Q: What does vdW-DF2 give for Ag2HgSnS4 in I-42m, No. 121 (+1% [001] uniaxial strain)?
A: The cell volume per atom is 28 A^3/atom.

Task: estimate the SOGGA result for Nb4B2SnS in P-6m2.
Answer: cell volume per atom 15 A^3/atom

Q: What does r2SCAN give for La2RuLi3 in R-3m?
A: The cell volume per atom is 21 A^3/atom.

Q: What does PET-OMat-S (machine-learned potential) give for NiAu in P4/nmm, No. 129?
A: The cell volume per atom is 14 A^3/atom.

Q: What does GFN1-xTB (tight binding) give for InGaAl3As5 in R3m, No. 160?
A: The cell volume per atom is 23 A^3/atom.

Task: estimate the r2SCAN result for Sn3PbGe8 in Cm, No. 8.
Answer: cell volume per atom 27 A^3/atom

Task: estimate the LAK result for TiNb in Imma.
Answer: cell volume per atom 19 A^3/atom

Task: estimate the WC result for chalcopyrite ZnSiP2.
Answer: cell volume per atom 19 A^3/atom

Task: estimate the PET-OMAD-S (machine-learned potential) result for Mg4AsPN6 in Cm.
Answer: cell volume per atom 12 A^3/atom

Task: estimate the PET-OMAD-S (machine-learned potential) result for CaTi2Ga4 in I4/mmm.
Answer: cell volume per atom 17 A^3/atom

Task: estimate the PET-OMAD-S (machine-learned potential) result for TaNbRu6 in P4/mmm.
Answer: cell volume per atom 14 A^3/atom

Task: estimate the MS-B86bl result for Au2AgZn in P4/mmm (at 12 GPa).
Answer: cell volume per atom 15 A^3/atom

Task: estimate the HSEsol result for MgNb2Ni3 in P4/mmm, No. 123 (-0.8% isotropic strain within the (001) plane).
Answer: cell volume per atom 13 A^3/atom

Q: What does r2SCAN give for BaSrS2O8 in R-3, No. 148?
A: The cell volume per atom is 15 A^3/atom.

Task: estimate the SevenNet-l3i5 (machine-learned potential) result for LiBaOH in P4/nmm, No. 129.
Answer: cell volume per atom 15 A^3/atom

Q: What does r2SCAN give for Rh2In3 in P-3m1, No. 164 (P = 4 GPa)?
A: The cell volume per atom is 19 A^3/atom.